Computed values

F6In2O2 in Fmmm; r2SCAN+rVV10; nearest-neighbour O–O distance 1.20 Å; minimum In–F interatomic distance 2.07 Å
sodium barium bismuth oxide (NaBa4Bi3O) in I4/mcm; r2SCAN+rVV10; minimum Ba–O interatomic distance 2.54 Å; nearest-neighbour Bi–Bi distance 3.09 Å; minimum Na–Bi interatomic distance 3.46 Å; minimum Ba–Bi interatomic distance 3.62 Å
gadolinium silver tungsten oxide (GdAgW2O8) in C2/m; r²SCAN; minimum W–O interatomic distance 1.77 Å; minimum Gd–O interatomic distance 2.32 Å; minimum Ag–O interatomic distance 2.34 Å
Zr3Co8Ir in R3m; r²SCAN; nearest-neighbour Co–Co distance 2.39 Å; minimum Zr–Co interatomic distance 2.69 Å; minimum Co–Ir interatomic distance 2.76 Å
HfCu in P4/nmm; r²SCAN; nearest-neighbour Cu–Cu distance 2.61 Å; minimum Hf–Cu interatomic distance 2.76 Å
potassium thallium platinum oxide (K3Tl2PtO6) in C2/m; r²SCAN; minimum Pt–O interatomic distance 2.04 Å; minimum Tl–O interatomic distance 2.42 Å; minimum K–O interatomic distance 2.64 Å
mercury plutonium vanadium oxide (HgPuV2O8) in C2/m; r2SCAN+U; minimum V–O interatomic distance 1.68 Å; minimum Hg–O interatomic distance 2.01 Å; minimum Pu–O interatomic distance 2.23 Å
cesium magnesium telluride (Cs2Mg3Te4) in Ibam; r2SCAN+rVV10; minimum Mg–Te interatomic distance 2.78 Å; minimum Cs–Te interatomic distance 3.93 Å
cesium gallium neptunium chloride (Cs2GaNpCl6) in Fm-3m; r2SCAN+rVV10; minimum Np–Cl interatomic distance 2.71 Å; minimum Ga–Cl interatomic distance 2.85 Å; minimum Cs–Cl interatomic distance 3.93 Å
intermetallic Nb6WFe in I4/mmm; r²SCAN; minimum Nb–Fe interatomic distance 2.77 Å; minimum Nb–W interatomic distance 2.77 Å; nearest-neighbour Nb–Nb distance 2.83 Å
C11H8HgI3N3O in C2/m; r2SCAN+rVV10; minimum N–H interatomic distance 1.01 Å; minimum C–H interatomic distance 1.08 Å; minimum C–O interatomic distance 1.22 Å; minimum C–N interatomic distance 1.32 Å; nearest-neighbour C–C distance 1.38 Å; minimum C–I interatomic distance 2.10 Å
intermetallic Mn3Pt12Ag in P4/mmm; r²SCAN; minimum Mn–Pt interatomic distance 2.75 Å; nearest-neighbour Pt–Pt distance 2.75 Å; minimum Pt–Ag interatomic distance 2.77 Å